Simulation summary

[DFT-PBEsol] RuCoSi₂ (space group P2₁, No. 4), neutral Co vacancy, simulation box of 32 atoms: average outward displacement of the defect's nearest neighbors = -0.037 Å, maximum atomic displacement in the host lattice = 0.146 Å
[DFT-r2SCAN] hexagonal Ti₅Si₃, neutral Si vacancy, simulation box of 32 atoms: average outward displacement of the defect's nearest neighbors = -0.004 Å, maximum atomic displacement in the host lattice = 0.074 Å
[PBE+D3(BJ)] In₄Ga₄S₃Se₅ (space group Pm, No. 6), neutral In vacancy (next to 1 Ga and 3 Se), simulation box of 32 atoms: average outward displacement of the defect's nearest neighbors = -0.376 Å, maximum atomic displacement in the host lattice = 1.428 Å
[DFT-r2SCAN] Hf₄CN₃ (space group R-3m, No. 166), neutral N vacancy (site 1 of 2), simulation box of 32 atoms: average outward displacement of the defect's nearest neighbors = 0.027 Å, maximum atomic displacement in the host lattice = 0.038 Å
[r2SCAN+rVV10] SnSSe (space group P3m1, No. 156), neutral Se vacancy (site 1 of 2), simulation box of 24 atoms: average outward displacement of the defect's nearest neighbors = 0.015 Å, maximum atomic displacement in the host lattice = 0.589 Å
[r2SCAN+D3(BJ)] W₃MoS₄Te₄ (space group Pm, No. 6), neutral W vacancy (next to 2 Mo, 1 S and 5 Te), simulation box of 24 atoms: average outward displacement of the defect's nearest neighbors = -0.010 Å, maximum atomic displacement in the host lattice = 0.484 Å
[DFT-PBE] wurtzite GeC (space group P63mc), neutral C vacancy, 48-atom cell: average outward displacement of the defect's nearest neighbors = -0.046 Å, maximum atomic displacement in the host lattice = 0.062 Å
[DFT-PBE] HfGe₂SiO₈ (space group P2, No. 3), neutral Ge vacancy (site 1 of 2), simulation box of 24 atoms: average outward displacement of the defect's nearest neighbors = 0.211 Å, maximum atomic displacement in the host lattice = 0.361 Å
[r2SCAN+D3(BJ)] Ga₈Te₄Se₃S (space group P3m1, No. 156), neutral Se vacancy (site 1 of 3), simulation box of 48 atoms: average outward displacement of the defect's nearest neighbors = -0.092 Å, maximum atomic displacement in the host lattice = 0.706 Å
[DFT-PBEsol] SiGe (space group C2/c, No. 15), neutral Ge vacancy, simulation box of 32 atoms: average outward displacement of the defect's nearest neighbors = -0.283 Å, maximum atomic displacement in the host lattice = 0.399 Å
[DFT-PBEsol] Sn₂GeSi₅ (space group Cm, No. 8), neutral Si-on-Sn antisite (site 2 of 4), simulation box of 48 atoms: average outward displacement of the defect's nearest neighbors = -0.180 Å, maximum atomic displacement in the host lattice = 0.198 Å
[DFT-r2SCAN] Sn4Si4C5Ge3 (space group Pm), neutral Sn vacancy (site 1 of 4), 32-atom cell: average outward displacement of the defect's nearest neighbors = 0.254 Å, maximum atomic displacement in the host lattice = 0.325 Å
[DFT-PBEsol] ZrTiPd2Si4 (space group Pm), neutral Zr-on-Pd antisite (7-fold site), 32-atom cell: average outward displacement of the defect's nearest neighbors = 0.096 Å, maximum atomic displacement in the host lattice = 0.127 Å
[DFT-PBE] Zr₂GeSiO₈ (space group I-4, No. 82), neutral Si-on-Zr antisite (site 1 of 2), simulation box of 24 atoms: average outward displacement of the defect's nearest neighbors = -0.041 Å, maximum atomic displacement in the host lattice = 0.382 Å
[DFT-r2SCAN] Ti₃CN₂ (space group C2/m, No. 12), neutral Ti vacancy (site 1 of 4), simulation box of 36 atoms: average outward displacement of the defect's nearest neighbors = 0.088 Å, maximum atomic displacement in the host lattice = 0.109 Å
[DFT-PBEsol] Cu4BN2Cl (space group P4/mmm), neutral Cl-on-N antisite, 32-atom cell (remark: doubtful: the result may have an error that comes from the set-up or the analysis): average outward displacement of the defect's nearest neighbors = 0.335 Å
[DFT-PBEsol] Al₂AsSb (space group P1, No. 1), neutral As-on-Sb antisite (site 3 of 3), simulation box of 24 atoms: average outward displacement of the defect's nearest neighbors = -0.123 Å, maximum atomic displacement in the host lattice = 0.127 Å
[DFT (LDA)] Al₂AsP (space group P3m1, No. 156), neutral As vacancy (site 2 of 3), simulation box of 48 atoms: average outward displacement of the defect's nearest neighbors = -0.232 Å, maximum atomic displacement in the host lattice = 0.363 Å
[DFT-PBEsol] Ti₃Pt₂Pd₃Si₈ (space group Pm, No. 6), neutral Si vacancy (next to 3 Pd, 2 Pt, 5 Si and 3 Ti), simulation box of 32 atoms: average outward displacement of the defect's nearest neighbors = -0.049 Å, maximum atomic displacement in the host lattice = 0.316 Å
[DFT-PBE] NaLiNb₂O₆ (space group R3, No. 146), neutral Li-on-Na antisite, simulation box of 40 atoms: average outward displacement of the defect's nearest neighbors = -0.080 Å, maximum atomic displacement in the host lattice = 0.125 Å
[DFT-r2SCAN] TiTaNbC₃ (space group I4mm, No. 107), neutral C vacancy (next to 1 Nb, 4 Ta and 1 Ti), simulation box of 30 atoms: average outward displacement of the defect's nearest neighbors = 0.087 Å, maximum atomic displacement in the host lattice = 0.100 Å
[DFT-r2SCAN] ZrTiNbN₃ (space group Imm2, No. 44), neutral N vacancy (site 1 of 3), simulation box of 30 atoms: average outward displacement of the defect's nearest neighbors = 0.034 Å, maximum atomic displacement in the host lattice = 0.062 Å
[DFT-PBEsol] Sr₂TiSnO₆ (space group I4/m, No. 87), neutral O vacancy (6-fold site), simulation box of 30 atoms: average outward displacement of the defect's nearest neighbors = -0.107 Å, maximum atomic displacement in the host lattice = 0.332 Å
[DFT-r2SCAN] SnGeSSe (space group R3m, No. 160), neutral Se-on-S antisite, simulation box of 28 atoms: average outward displacement of the defect's nearest neighbors = 0.045 Å, maximum atomic displacement in the host lattice = 0.079 Å